Calculated properties

At the ωB97M-V//ωB97X-D3(BJ) level, the gas-phase dissociation ScH(iPr)2 → Sc(iPr)2 + H (remark: not checked against measurements) shows a ΔE_diss(0 K) of 3.33 eV.

At the r2SCAN+rVV10//rev-vdW-DF2 level, the dissociation of adsorbed CCH2CHCC into adsorbed CCHCHCC and H on Ir(100) (remark: not checked against measurements) shows a reaction energy relative to isolated adsorbed species, without coadsorbate interactions of -0.26 eV.

According to B2GP-PLYP-D3(BJ)//ωB97X-D3(BJ), the gas-phase dissociation CoCp(CO)(NMe3) → CoCp(CO) + NMe3 (remark: not checked against measurements; the double hybrid and the other functionals disagree; a ground state's spin is unsure; spin-contaminated) has a ΔE_diss(0 K) of -0.02 eV.

According to r2SCAN+rVV10, the reaction Si-CH3 + CH3OH → Si-OCH3 + CH4 of one molecule with one Si-CH3 bond in porous organosilicate glass (SiCOH) with two methyl groups to three Si (modelled as Si27C18O45H54) (at one 1.84 Å bond picked for a low transition state, with the attacked Si bonded to 3 O and 1 C, and the leaving C to 3 H and 1 Si at angles of 110°, 111° and 111° to the bond, with the molecule beside it, before it reacts) (remark: the glass is a bond-switching model) has a QTAIM charge of the attacked Si center of 3.16 e, a QTAIM charge of the leaving C atom of -0.72 e, an AIM charge on the oxygen atom from the reactant molecule of -1.18 e and a Bader charge on the transferred H atom of 0.61 e.

At the ωB97M-V//ωB97X-D3(BJ) level, gaseous La(NEtMe)2(OH) (name: bis(ethylmethylamido)(hydroxo)lanthanum) shows a change in cation energy upon geometry optimization from the neutral structure of -0.71 eV and an E(anion//anion) − E(anion//neutral) of -0.06 eV.

At the binary-encounter-Bethe (BEB) theory on G0W0 levels//ωB97X-D3(BJ) level, gaseous CBr3 (name: tribromomethyl radical) (remark: not checked against measurements) shows an electron-impact total ionization cross section (TICS) at 70 eV of 14.5 Å², an electron-impact total ionization cross section (TICS) at 100 eV of 13.6 Å², an electron-impact total ionization cross section (TICS) at 200 eV of 10.2 Å², an electron-impact total ionization cross section (TICS) at 500 eV of 5.73 Å² and an electron-impact total ionization cross section (TICS) at 1000 eV of 3.41 Å².

According to PBE0-D4//rev-vdW-DF2, solid Re(C13H19)(CO)2 (C13H19 has SMILES C=CCCc1c(C)c(C)c(C)[c-]1C) (molecular crystal, space group P21/c, Z = 4 in the primitive cell) (remark: the same calculation in rev-vdW-DF2 missed its lab check on differences between like compounds) has a static-lattice sublimation energy of 105.0 kJ/mol, a latent heat of sublimation at 298 K, estimated by subtracting 2RT from the static energy of 100.1 kJ/mol and a dispersion component (D4) of the static energy of sublimation of 109.4 kJ/mol.

At the r2SCAN+rVV10 level, the reaction Si(SiH3)4(g) → Si(SiH3)3* + SiH3* (dissociative adsorption) at neighbouring atoms of two dimers in one row (bare Si and bare Si) on otherwise H-covered Si(001) with a (2×1) reconstruction (2.36 nm² surface cell) (remark: this method missed its lab check on barriers; a lower path may exist) shows an activation energy from the adsorbed state of 0.52 eV, an apparent activation energy (TS relative to the separated reactants) of -0.09 eV, a barrier for the reverse reaction of 2.73 eV and a max(Ej − Ei) over all states i and later states j of the reaction path of 0.52 eV.